Computed values

Calculations on the neutral oxygen interstitial in GaAl3N3P [Cm] (32-atom cell) with vdW-DF3-opt2 yield a calculated HOMO-LUMO energy gap ΔEHL of 0.051 eV.

Calculations on a (001)-oriented film of Ti5O2 (about 8 Å thick) with BEEF-vdW yield a density of states within about 0.2 eV of the Fermi energy of 0.889 states/eV per atom.

Calculations on the (001) surface of Sc3Te4 [C2/m] (12.6 Å film) with r2SCAN+D3(BJ)-ATM yield a density of states within about 0.2 eV of the Fermi energy of 0.521 states/eV per atom.

Calculations on a sheet of HfZrTiS6 with HSE06 hybrid DFT yield a CBM depth below vacuum of 5.29 eV.

With DD-r2SCANH, we obtain for As substituting for Te (site 1 of 3) in MgCd5Te6 [P-4m2] (1 in 12) a calculated widest gap in the density of states around EF of 1.573 eV and a calculated HOMO-LUMO energy gap ΔEHL of 0.000 eV.

With r2SCAN+SOC, we obtain for Zr2AuAg(100) [I4/mmm] (10.6 Å film) a vacuum work function of 3.75 eV.

Calculations on L12 FePd3 [Pm-3m] with MGGAC (remark: doubtful: the average over energy may be far from the value at the Fermi level itself, and can even change the other way) yield a density of states within about 0.4 eV of the Fermi energy of 0.709 states/eV per atom and a DOS spin polarization near EF of -49.81 %.

With DFT (PBEsol), we obtain for a (11-20)-oriented film of molybdenum hemicarbide (about 10 Å thick, with Cr for the outermost Mo) a vacuum work function of 4.34 eV.

Calculations on SrGaN [P4/nmm] with HSEsol yield a calculated band gap Eg of 0.00 eV.

Calculations on HfZrN2O(100) [I4mm] (4.0 Å film) with r2SCAN meta-GGA yield a γ_surf of 1.11 J/m^2.

With DFT-LDA, we obtain for a two-dimensional crystal of HgTeCl [P-1] (3 layers) a CBM depth below vacuum of 4.83 eV.

With HISS, we obtain for the (100) surface of VW2GeSi5 [Fmm2] (6.8 Å film) (remark: doubtful) a vacuum work function of 4.13 eV.

With HSEsol, we obtain for TaNb4Si3 [I4/mcm] a calculated band gap Eg of 0.00 eV.

Calculations on the (10-10) surface of CoAlF6 [R-3] (7.2 Å film) with HSE06 hybrid DFT yield a magnetic moment of 0.50 μB/atom.

Calculations on Ti2Pd2Ag(100) [P4/mbm] (7.4 Å film) with optB88-vdW yield a calculated band gap Eg of 0.00 eV.

Calculations on Ir substituting for Rh in RhPt5In2 [Pbam] (1 in 4) with HSE06 hybrid DFT yield a density of states within about 0.4 eV of the Fermi energy of 0.578 states/eV per atom.

With sX-LDA, we obtain for platinum incorporated on the iridium sublattice (9-fold site) in Ir5Sn7 [I4mm] (1 in 15) a density of states within about 0.4 eV of the Fermi energy of 0.305 states/eV per atom.

With HSE06 hybrid DFT, we obtain for PtPd5(100) [C2/m] (9.0 Å film) a vacuum work function of 5.42 eV.

With DFT (PBEsol), we obtain for a neutral vacancy on the selenium sublattice in ordered PuSe0.25S0.75 [Pm-3m] (32-atom cell) a mean outward relaxation of the nearest neighbours around the defect of -0.173 Å and a largest host-atom relaxation distance of 0.173 Å.

Calculations on phosphorus incorporated on the oxygen sublattice (site 2 of 4) in β-copper(II) orthovanadate (1 in 16) with HSE06 hybrid DFT (remark: not the ground state) yield a calculated HOMO-LUMO energy gap ΔEHL of 0.498 eV, a net spin magnetic moment per cell of 3 Bohr magnetons and a largest atomic spin magnetic moment of 0.731 Bohr magnetons.

With r2SCAN+D3(BJ)-ATM, we obtain for a neutral vacancy on the strontium sublattice (16-fold site) in SrPt3 [R-3m] (36-atom cell) a density of states within about 0.4 eV of the Fermi energy of 0.539 states/eV per atom.

Calculations on Sb2As2Te3 [Pm] with rev-vdW-DF2 yield a mass density of 6.331 g/cm^3, a mean nearest-neighbour (NN) spacing of 2.883 Å, a length of lattice vector a of 7.246 Å, a lattice parameter b of 4.191 Å, a c lattice constant of 13.63 Å and a conventional unit cell angle β of 100.4 deg.

With HSE06 hybrid DFT, we obtain for a neutral vacancy on the gallium sublattice (site 2 of 2) in InGa2B2Sb5 [Cm] (30-atom cell) a density of states within about 0.4 eV of the Fermi energy of 0.196 states/eV per atom.

Calculations on ZrPtSi2(001) [Cmcm] (7.8 Å film) with DFT (PBEsol) yield a vacuum work function of 4.51 eV.